{"compound": "SC16 CuBr", "observed": "CuBr (F-43m): band gap = 3.0 eV", "method": "HSE06", "calculated minimum vertical gap between the valence and conduction bands [eV]": 1.76}